First-principles data

Gd<sub>3</sub>GeO<sub>5</sub>N (No. 36) | r2SCAN | total magnetic moment per atom 0.00 μB per atom
wolframite-type ScTaO4 (P2/c), O vacancy | r2SCAN, against HSE06's band edges | acceptor level position above E<sub>v</sub> 5.08 eV | ionisation energy of the defect's deepest level with respect to the closer band edge 2.14 eV
KBa<sub>6</sub>GdZr<sub>2</sub>Ti<sub>6</sub>O<sub>24</sub> (No. 8) | r2SCAN (remark: the magnetic order is undecided) | total magnetic moment per atom 0.17 μB per atom
Ir<sub>5</sub>HgPb<sub>2</sub>Sn<sub>4</sub> (No. 164), (0001) slab | r2SCAN | E<sub>surf</sub> 0.25 J/m^2
Ti<sub>2</sub>ZnAl (No. 123), (110) slab | PBEsol | vacuum work function 4.03 eV
LiGdMg2Mo6O16 (P3m1) | r2SCANh | formation energy from the elements -2.44 eV per atom
W<sub>4</sub>CoSi<sub>2</sub> (No. 65) | r2SCAN | volume per atom 13.6 Å³ per atom
LiBTeO5 (Cc) | DD-RSH-CAM with spin-orbit coupling | calculated E<sub>g</sub>^dir − E<sub>g</sub> (DD-RSH-CAM) 0.00 eV
Pt<sub>6</sub>ZnGa<sub>5</sub> (No. 189) | PBEsol | formation energy from the elements -0.59 eV per atom
Gd7Cu16ZnO32 (P1) | r2SCAN+U | formation energy from the elements -1.75 eV per atom
Ca3Zn3Al10Te20 (P1) | r2SCAN | mass density 4.59 g/cm3 | decomposition energy (negative if stable) 43 meV per atom | cohesive energy E<sub>c</sub> 3.30 eV per atom
AgMgZnF<sub>5</sub> (No. 15) | r2SCAN | volume per atom 13.2 Å³ per atom
CsSc16Hf6Te36 (R3) | r2SCAN+rVV10 | mass density 5.97 g/cm3 | decomposition energy (negative if stable) 49 meV per atom | cohesive energy E<sub>c</sub> 4.63 eV per atom | total DOS at the Fermi energy 0.15 per eV per atom
Re<sub>8</sub>B<sub>8</sub>H (No. 187), ISPIN = 1 | r2SCAN | formation energy from the elements -0.27 eV per atom
WAs<sub>2</sub>O<sub>7</sub> (No. 14), neutral O vacancy defect (VO), O-rich conditions | r2SCAN | energy of formation 1.29 eV
Sr<sub>8</sub>NiFe<sub>6</sub>RhO<sub>24</sub> (No. 221) | r2SCAN, Reuss's bound at 300 K | Reuss bulk modulus K<sub>R</sub> at 300 K (r2SCAN) 152.1 GPa
WTcIr<sub>2</sub> (No. 123) | r2SCAN | mass density 19.08 g/cm3 | decomposition energy (negative if stable) 76 meV per atom | cohesive energy E<sub>c</sub> 7.42 eV per atom | total DOS at the Fermi energy 0.62 per eV per atom
Be<sub>3</sub>ZnGa<sub>4</sub>As<sub>4</sub>Te<sub>4</sub> (No. 17) | G₀W₀@r2SCAN (with r2SCAN's spin-orbit coupling added) | calculated G0W0+SOC direct band gap 2.28 eV | calculated minimum direct gap minus fundamental gap from G0W0 with spin-orbit coupling 0.03 eV
Ca<sub>3</sub>ZnC (No. 221), (111) slab | r2SCAN | vacuum work function 3.04 eV
TiSn<sub>3</sub> (No. 136) | r2SCAN | formation energy from the elements -0.10 eV per atom
Y<sub>2</sub>ReIr<sub>3</sub> (No. 166), (21-31) slab | r2SCAN | E<sub>surf</sub> 2.21 J/m^2
CsBH<sub>4</sub> (No. 216) | r2SCAN+rVV10 | mass density 2.58 g/cm3 | decomposition energy (negative if stable) 8 meV per atom | cohesive energy E<sub>c</sub> 3.20 eV per atom; vs experiment: CsBH4 (cubic, Fm-3m): density = 2.404 g/cm³
HfBi (No. 129) | r2SCAN | mass density 11.35 g/cm3 | decomposition energy (negative if stable) 97 meV per atom | cohesive energy E<sub>c</sub> 4.47 eV per atom | total DOS at the Fermi energy 0.47 per eV per atom
CsRbSc4Hf6N12 (P2/m) | PBEsol | bulk modulus K 174 GPa
CaRh<sub>2</sub>O<sub>4</sub> (No. 62), ion: Cu, by: interstitial, directions: 1 | HSE06 (on a learned potential's structures, which DFT didn't relax again where its forces were small, with any size correction from that potential's own relaxations, and in HSE06's lattice) | HSE06-calculated migration energy E<sub>m</sub> of Cu_i along the easiest route 0.41 eV
PdRuO4 (Cmmm), (131) surface | r2SCAN | E<sub>surf</sub> 1.27 J/m^2
PrCuO<sub>2</sub> (No. 166) | r2SCAN | bulk modulus K 114 GPa
BaLaCuTiO<sub>6</sub> (No. 123) | r2SCAN | bulk modulus K 164 GPa
K2PdHg2 (Cmce), (131) surface | r2SCAN+rVV10 | E<sub>surf</sub> 0.45 J/m^2
Ti<sub>2</sub>SbTe<sub>2</sub> (No. 194) | r2SCAN | volume per atom 26.0 Å³ per atom
Sb<sub>2</sub>O<sub>3</sub>(SO<sub>4</sub>)<sub>2</sub> (No. 155) | r2SCAN+rVV10 | total magnetic moment per atom 0.00 μB per atom
RbKBeSiSe<sub>4</sub> (No. 22) | r2SCAN+rVV10 | volume per atom 27.6 Å³ per atom